compound	space group	case	functional	remark	result
quartz (silicon dioxide)	P3221	Zr replacing Si (Zr_Si), overall spin moment 0 μB when the defect charge is 0, 1 μB when it is -1	DD-r2SCAN	the same atoms are lower as another defect; from an extrapolated curve; such values missed their lab check	relaxation energy (charge -1, from the geometry of charge 0) 1.88 eV; Huang Rhys factor (charge -1, from the geometry of charge 0) 60
baddeleyite-type hafnium dioxide	-	Tc-on-Hf substitution, μ_tot(q = -2) = 1 μB, μ_tot(q = -3) = 0 μB	DFT-HSE06	one charge is never the lowest (negative U); a lower electronic state was found; such values missed their lab check	relaxation energy (charge -2, from the geometry of charge -3) 1.44 eV; relaxation energy (charge -3, from the geometry of charge -2) 1.34 eV
β-silicon nitride	-	P–H complex (P_Si–H_i), overall spin moment 1 μB when the defect charge is +1, 0 μB when it is 0	DFT-r2SCAN	it has rearranged away from the named sites; one charge is never the lowest (negative U); from an extrapolated curve; such values missed their lab check	relaxation energy (charge +1, from the geometry of charge 0) 1.02 eV; Huang Rhys factor (charge +1, from the geometry of charge 0) 17
α-Al2O3	R-3c	interstitial Rh, net spin 1 μB at charge +2 and 2 μB at charge +1	DD-r2SCAN	such values missed their lab check	relaxation energy (charge +2, from the geometry of charge +1) 1.65 eV; Huang Rhys factor (charge +2, from the geometry of charge +1) 21; effective phonon energy (charge +2, along the +2/+1 configuration coordinate) 72 meV; relaxation energy (charge +1, from the geometry of charge +2) 1.78 eV; Huang Rhys factor (charge +1, from the geometry of charge +2) 23; effective phonon energy (charge +1, along the +2/+1 configuration coordinate) 70 meV
silicon	-	interstitial Tc (Tc_i), overall spin moment 0 μB when the defect charge is +1, 1 μB when it is 0	DFT-HSE06	such values missed their lab check	relaxation energy (charge +1, from the geometry of charge 0) 0.02 eV; Huang Rhys factor (charge +1, from the geometry of charge 0) 0.57; effective phonon energy (charge +1, along the +1/0 configuration coordinate) 29 meV; relaxation energy (charge 0, from the geometry of charge +1) 0.02 eV; Huang Rhys factor (charge 0, from the geometry of charge +1) 0.57; effective phonon energy (charge 0, along the +1/0 configuration coordinate) 29 meV
gallium(III) nitride	-	Li–H complex (Li_Ga–H_i), overall spin moment 2 μB when the defect charge is +1, 1 μB when it is 0	DFT-HSE06	from an extrapolated curve; such values missed their lab check	relaxation energy (charge +1, from the geometry of charge 0) 0.54 eV; Huang Rhys factor (charge +1, from the geometry of charge 0) 14
4H-silicon carbide	-	vanadium replacing Si, at the k site of Si, total magnetic moment 1 μ_B for q = 0 and 2 μ_B for q = -1	DFT-HSE06	such values missed their lab check	relaxation energy (charge 0, from the geometry of charge -1) 0.38 eV; Huang Rhys factor (charge 0, from the geometry of charge -1) 4.3; effective phonon energy (charge 0, along the 0/-1 configuration coordinate) 82 meV; relaxation energy (charge -1, from the geometry of charge 0) 0.38 eV; Huang Rhys factor (charge -1, from the geometry of charge 0) 4.4; effective phonon energy (charge -1, along the 0/-1 configuration coordinate) 80 meV
IGZO	P2/m	O interstitial (O_i), ordered cations, spin moment of 1 μB in the +1 charge state and 0 μB in the 0 charge state	HISS	such values missed their lab check	relaxation energy (charge +1, from the geometry of charge 0) 1.43 eV; Huang Rhys factor (charge +1, from the geometry of charge 0) 41; effective phonon energy (charge +1, along the +1/0 configuration coordinate) 31 meV; relaxation energy (charge 0, from the geometry of charge +1) 1.66 eV; Huang Rhys factor (charge 0, from the geometry of charge +1) 45; effective phonon energy (charge 0, along the +1/0 configuration coordinate) 34 meV